Computed values

| Compound | Case | Method | Remark | Result |
|---|---|---|---|---|
| low-density amorphous InGaZnO4 (5.24 g/cm³) | O atom (bonded to 1 In and 2 Ga; 2.43 Å from the defect) at an O vacancy holding one H (charge -1; as H on metal; the missing O was bonded to 2 In, 1 Ga and 1 Zn; nearest metals Zn at 1.8 Å, Ga at 1.9 Å, In at 2.0 Å, In at 2.6 Å and In at 3.8 Å) | LAK on r2SCAN geometries | such values missed their lab check; a learned potential made the glass; it may ionize in a larger cell; metals trap two of the electrons, and in HSE06 such forms are almost never as stable as charge +1 | ¹⁷O QCC (C_Q) 4.10 MHz |
| indium zinc oxide (amorphous, 1 In per 2 Zn) | O atom (bonded to 4 Zn at 1.92 to 2.03 Å), non-defective cell, melt-quench realization 1 | r²SCAN | such values missed their lab check; a learned potential made the glass | ¹⁷O QCC (C_Q) -1.09 MHz; electric field gradient asymmetry parameter 0.14 |
| amorphous mixed oxide of indium, gallium and zinc in the atomic proportions 2:2:1 | O atom (bonded to 2 In and 1 Ga; 3.05 Å from the defect) at interstitial H (charge -1; as H on metal; nearest metals Zn at 1.6 Å, In at 2.0 Å, In at 3.3 Å, Ga at 3.4 Å and In at 3.6 Å) | r²SCAN | such values missed their lab check; a learned potential made the glass; usually not the lowest form at this charge; includes a lasting rearrangement of the glass | ¹⁷O QCC (C_Q) 6.03 MHz; electric field gradient asymmetry parameter 0.34 |
| amorphous mixed oxide of indium, gallium and zinc in the atomic proportions 2:1:1 | O atom (bonded to 1 Ga and 2 Zn at 1.83 to 1.96 Å), non-defective cell, melt-quench realization 7 | LAK on r2SCAN geometries | such values missed their lab check; a learned potential made the glass | ¹⁷O QCC (C_Q) 4.97 MHz |
| amorphous mixed oxide of indium, gallium and zinc in the atomic proportions 4:1:1 | O atom (bonded to 2 In and 1 Ga at 1.90 to 2.13 Å), non-defective cell, melt-quench realization 1 | HSE06 on r2SCAN geometries | such values missed their lab check; a learned potential made the glass | ¹⁷O QCC (C_Q) 4.96 MHz |
| indium zinc oxide (amorphous, 2 In per 1 Zn) | O atom (bonded to 2 In and 2 Zn; 2.98 Å from the defect) at an O vacancy holding two H (charge 0; as two H on metals; the missing O was bonded to 2 In and 2 Zn; nearest metals In at 2.1 Å, Zn at 2.2 Å, Zn at 2.3 Å, In at 2.3 Å and Zn at 3.3 Å) | HSE06 on r2SCAN geometries | such values missed their lab check; a learned potential made the glass | ¹⁷O QCC (C_Q) 2.56 MHz |
| amorphous In-Ga-Zn oxide (In:Ga:Zn = 1:2:1) | O atom (bonded to 3 Ga; 3.41 Å from the defect) at interstitial H (charge +1; as a hydroxyl; nearest metals Zn at 2.4 Å, In at 2.6 Å, In at 2.6 Å, Ga at 2.9 Å and Ga at 3.0 Å) | r²SCAN | such values missed their lab check; a learned potential made the glass | ¹⁷O QCC (C_Q) 5.51 MHz; electric field gradient asymmetry parameter 0.48 |
| indium gallium oxide (amorphous, 2 In per 1 Ga) | O atom (bonded to 2 In and 1 Ga at 1.88 to 2.14 Å), non-defective cell, melt-quench realization 2 | r2SCAN with semicore states | such values missed their lab check; a learned potential made the glass | ¹⁷O QCC (C_Q) 5.98 MHz |
| amorphous mixed oxide of indium, gallium and zinc in the atomic proportions 10:1:1 | O atom (bonded to 3 In and 1 Zn; 2.77 Å from the defect) at an O vacancy holding two H (charge 0; as two H on metals; the missing O was bonded to 3 In and 1 Zn; nearest metals In at 2.1 Å, In at 2.2 Å, Zn at 2.3 Å, In at 3.1 Å and In at 3.2 Å) | HSE06 on r2SCAN geometries | such values missed their lab check; a learned potential made the glass | ¹⁷O QCC (C_Q) 3.92 MHz |
| amorphous In2O3 | O atom (bonded to 4 In; to 3 In without the defect; 2.95 Å from the defect) at an O vacancy holding one H (charge +1; as H on metal; the missing O was bonded to 3 In; nearest metals In at 2.2 Å, In at 2.2 Å, In at 2.3 Å, In at 3.8 Å and In at 3.8 Å) | HSE06 on r2SCAN geometries | such values missed their lab check; a learned potential made the glass | ¹⁷O QCC (C_Q) -3.60 MHz |
| amorphous mixed oxide of indium, gallium and zinc in the atomic proportions 4:2:3 | O atom (bonded to 2 In and 1 Ga; to 3 In and 1 Ga without the defect; 2.46 Å from the defect) at an O vacancy (charge +2; the missing O was bonded to 4 In; nearest metals In at 2.3 Å, In at 2.3 Å, In at 2.6 Å, In at 2.6 Å and In at 3.3 Å) | r²SCAN | such values missed their lab check; a learned potential made the glass; the sign means little, as η is near 1 | ¹⁷O QCC (C_Q) 4.18 MHz; electric field gradient asymmetry parameter 0.92 |
| indium zinc oxide (amorphous, 5 In per 1 Zn) | O atom (bonded to 3 In at 2.06 to 2.24 Å), non-defective cell, melt-quench realization 1 | r2SCAN with semicore states | such values missed their lab check; a learned potential made the glass | ¹⁷O QCC (C_Q) 5.36 MHz |
| indium gallium oxide (amorphous, 1 In per 1 Ga) | O atom (bonded to 2 In and 2 Ga at 1.88 to 2.40 Å), non-defective cell, melt-quench realization 4 | HSE06 on r2SCAN geometries | such values missed their lab check; a learned potential made the glass | ¹⁷O QCC (C_Q) -2.11 MHz |
| amorphous mixed oxide of indium, gallium and zinc in the atomic proportions 5:1:6 | O atom (bonded to 2 In, 1 Ga and 1 Zn; 2.85 Å from the defect) at an O vacancy holding two H (charge +2; as one H on metal and a hydroxyl; the missing O was bonded to 3 In; nearest metals In at 2.0 Å, In at 2.3 Å, In at 2.6 Å, In at 2.9 Å and In at 3.3 Å) | LAK on r2SCAN geometries | such values missed their lab check; a learned potential made the glass | ¹⁷O QCC (C_Q) -2.69 MHz |
| amorphous mixed oxide of indium, gallium and zinc in the atomic proportions 1:1:2 | O atom (bonded to 2 Ga and 1 Zn; 3.71 Å from the defect) at interstitial H (charge -1; as H on metal; nearest metals Zn at 1.7 Å, In at 1.9 Å, Zn at 3.2 Å, Ga at 3.3 Å and Ga at 3.3 Å) | r²SCAN | such values missed their lab check; a learned potential made the glass; usually not the lowest form at this charge | ¹⁷O QCC (C_Q) 5.21 MHz; electric field gradient asymmetry parameter 0.15 |
| amorphous mixed oxide of indium, gallium and zinc in the atomic proportions 1:3:2 | O atom (bonded to 2 In, 1 Ga and 1 Zn; 3.76 Å from the defect) at interstitial H (charge -1; as a hydroxyl; nearest metals Ga at 2.4 Å, In at 2.7 Å, In at 2.8 Å, Ga at 3.1 Å and Zn at 3.4 Å) | HSE06 on r2SCAN geometries | such values missed their lab check; a learned potential made the glass; metals trap two of the electrons, and in HSE06 such forms are almost never as stable as charge +1; the sign means little, as η is near 1 | ¹⁷O QCC (C_Q) -4.49 MHz |